Computed values

compound	space group	system	theory	calculated bandgap [eV]
PbHgBr4	-	sheet, on the lattice of CdHgBr4	HSE06@PBE	2.71
TiNF	No. 216	-	DFT (PBEsol)	1.55
MnCo3PbSn3	R3	-	DFT (LDA)	0.00
ScAgOSe	I41md	-	DFT (PBEsol)	0.99